Simulation summary

compound; space group; case; theory; remark; net spin moment of the cell [μB]; largest spin moment on one atom [μB]
tetragonal Rh2MnS4; I41/amd; platinum at the rhodium position, 1 in 8; PBEsol; doubtful; 0.003; 3.534
Sr3SiO5; I4/mcm; La substituting for Sr (10-fold site), 1 in 12; SCAN; doubtful: the moment doesn't fit the electron count, so bands are partly filled on this k-mesh; 0.873; 0.256